Calculated properties

We ran rev-vdW-DF2 on a two-dimensional (2D) nanosheet of ordered InTe0.5Se0.5 (space group P63mc) (2-layer stack) (remark: doubtful) and found that its ionization potential is 5.29 eV.
We ran DFT (LDA) on a two-dimensional (2D) nanosheet of PSi (space group C2/m) (3-layer stack) and found that its ionization potential is 5.37 eV.
We ran WC on a two-dimensional (2D) nanosheet of STeW (space group P63mc) (1-layer-thick film) (remark: doubtful) and found that its ionization potential is 4.35 eV.
When the (111) surface of cubic Ag2O (slab thickness = 10.9 Å) is calculated with PBE+D3(BJ), the ionization potential is 4.96 eV.
When a thin film exposing the (110) face of InSb (indium antimonide) (thickness t ≈ 9 Å) is calculated with DFT-PBE, the ionization potential is 4.59 eV.
We ran PBE+D3(BJ) on a two-dimensional (2D) nanosheet of ordered W0.5Mo0.5SSe (space group Cm) (2-layer stack) (remark: doubtful) and found that its ionization potential is 5.14 eV.
We ran DFT-PBE on the (110) surface of chalcopyrite CuAlS2 (space group I-42d) (5.7 Å film) and found that its ionization potential is 5.70 eV.
We ran DFT-r2SCAN on the (100) surface of AsIn3PSb (space group Imm2) (slab thickness = 8.9 Å) and found that its ionization potential is 4.91 eV.